Simulation summary

Crystal; Space group; Case; Theory; Electronic density of states near the Fermi level (within about 0.2 eV) [states/eV per atom]
(110) TiPt2Zn2 surface; C2/m, monoclinic; 9.8 Å slab; HSE06; 0.490